Computed values

HSE06 hybrid DFT run on Ge3O12Sb4(110) surface in #220, terminated by O over a half layer of Sb, O and Ge, from the bulk band edges finished: CBM depth below vacuum = 2.39 eV
r2SCAN meta-GGA run on Cu2S2Se2SiZn(111) surface in #42, terminated by a half layer of Zn over S, from the bulk band edges finished: CBM depth below vacuum = 4.16 eV
r²SCAN+rVV10 run on ordered Sr0.8Ca0.2Te(110) surface in #139, terminated by Sr4CaTe5 over Sr4CaTe5, from the bulk band edges finished: CBM depth below vacuum = 2.64 eV
r²SCAN+U run on 2H-BaMnO3 in P63/mmc, (21-30) surface, ending in O over O, Ba and O, from the bulk band edges finished: CBM depth below vacuum = 3.09 eV
r2SCAN meta-GGA run on AgO5TeV(010) surface in #14, terminated by Ag (out of AgO) over O (out of AgO), O, V, O, Te, O and O, from the bulk band edges finished: CBM depth below vacuum = 3.76 eV
HSE06 hybrid DFT run on Rb4CdBr6 in R-3c, (01-12) surface, ending in Br over Rb, from the bulk band edges finished: CBM depth below vacuum = 3.25 eV
r²SCAN+rVV10 run on C2H7N4NaO2(110) surface in #62, terminated by 2 H (out of H4N4) over H, HO (out of NaCHO2), C (out of CHN2), a half layer of H, HN2 (out of CHN2), NaCO (out of NaCHO2), H2N4 (out of H4N4) and H, from the bulk band edges finished: CBM depth below vacuum = 1.40 eV
r2SCAN meta-GGA run on B6CaO18SnSr6(11-20) surface in #148, terminated by O over a half layer of Sr and Sr, from the bulk band edges finished: CBM depth below vacuum = -0.33 eV
r²SCAN+U run on O6SnSr2V(010) surface in #14, terminated by O over O and Sr2SnVO2, from the bulk band edges finished: CBM depth below vacuum = 4.25 eV
r²SCAN+rVV10 run on Bi5Cl12Ga3(10-14) surface in #167, terminated by Cl over Ga, Cl, Cl, BiCl, Cl, Cl and Bi, from the bulk band edges finished: CBM depth below vacuum = 5.17 eV
HSE06 hybrid DFT run on AuSbTe(001) surface in #15, terminated by Sb over Au, from the bulk band edges finished: CBM depth below vacuum = 4.63 eV
HSE06 hybrid DFT run on AlMnS7Y3(10-10) surface in #173, terminated by a half layer of Mn over S, from the bulk band edges finished: CBM depth below vacuum = 2.72 eV
r2SCAN meta-GGA run on Al2MnS2Se2(010) surface in #5, terminated by a half layer of Al over 2 Se, from the bulk band edges finished: CBM depth below vacuum = 4.76 eV
HSE06 hybrid DFT run on Ba2LaO6Ta(001) surface in #14, terminated by 2 O over LaTa, from the bulk band edges finished: CBM depth below vacuum = 0.78 eV
HSE06 hybrid DFT run on Mn2GeO4 in Pnma, (100) surface, ending in Mn over 2 O, from the bulk band edges finished: CBM depth below vacuum = 2.41 eV
r2SCAN meta-GGA run on Bi2TeO6 in Cmce, (131) surface, ending in 2 O over 3 O, from the bulk band edges finished: CBM depth below vacuum = 4.88 eV
r2SCAN meta-GGA run on CuGaSSe(101) surface in #24, terminated by Se over Ga, from the bulk band edges finished: CBM depth below vacuum = 4.27 eV
HSE06 hybrid DFT run on antifluorite Mg2Ge in Fm-3m, (110) surface, ending in Mg2Ge over Mg2Ge, from the bulk band edges finished: CBM depth below vacuum = 3.58 eV
r²SCAN+rVV10 run on AlSe3Si(10-12) surface in #162, terminated by a half layer of Se over a half layer of Se, AlSi, a half layer of Se and 2 Se, from the bulk band edges finished: CBM depth below vacuum = 4.00 eV
r2SCAN meta-GGA run on PbSb2O6-type calcium metaantimonate(10-11) surface in #162, terminated by O over O and Sb, from the bulk band edges finished: CBM depth below vacuum = 4.37 eV
HSE06 hybrid DFT run on AgIn2SbTe2(001) surface in #119, terminated by a half layer of Ag over Te, from the bulk band edges finished: CBM depth below vacuum = 4.60 eV
r²SCAN+rVV10 run on Ba6Hf5S16(100) surface in #139, terminated by Ba6Hf5S16 over Ba6Hf5S16, from the bulk band edges finished: CBM depth below vacuum = 4.14 eV
HSE06 hybrid DFT run on Ba2MnO7Si2(010) surface in #15, terminated by 2 Ba over 2 O, from the bulk band edges finished: CBM depth below vacuum = -1.00 eV
HSE06 hybrid DFT run on AlCl3 in C2/m, (110) surface, ending in Cl over Cl and Al, from the bulk band edges finished: CBM depth below vacuum = 3.04 eV